{"formula": "TlIrTiMg", "sg": "F-43m, No. 216", "xc": "r²SCAN", "hole mass (harmonic mean over directions) [m_e]": 0.587}